MACE-MPA-0 (machine-learned potential) gives Al$_4$Te$_3$Se$_3$ (space group #8) a shear modulus (Hill average) of 15.07 GPa, a Young's modulus (Hill average) of 38.02 GPa, a Poisson's ratio (Hill average) of 0.262, a longitudinal speed of sound in a polycrystal of 3.451 km/s, a transverse speed of sound in a polycrystal of 1.961 km/s and an elastic Debye temperature of 207.0 K. OFR2 gives TiIr$_2$ (space group #65) a formation energy of -0.8 eV/atom. SCAN predicts that Ru$_3$Ni$_2$Cu (space group #156) has a density of states within about 0.2 eV of the Fermi level of 0.983 states/eV per atom. PET-MAD-S 1.6 (machine-learned potential) gives ZnTiBr$_6$ (space group #148) a lowest optical phonon at the zone centre (negative if imaginary) of -37.18 cm⁻¹.